Simulation summary

LDA run on ordered Si0.5Ge0.5 (Pmma, #51) finished: cell volume per atom = 21 Å³/atom
LDA run on Ga4N3As (Cm, #8) finished: cell volume per atom = 14 Å³/atom